DFT-r2SCAN predicts that In2GaN2As in P3m1 (+3% shear strain between [1-100] and [11-20]) has an average nearest-neighbor distance ⟨dNN⟩ of 2.131 Å, a minimum first-shell distance around In of 2.168 Å and a distance from In to its farthest first-shell neighbor of 2.236 Å.
optB86b-vdW gives monoclinic Ni6Rh3ScY2 in C2/m, no. 12 (remark: doubtful: it includes the strain energy of another functional's geometry) an E_mix (ref. ScRhNi2 and YRhNi2, both P4/mmm) of 6.173 meV/atom.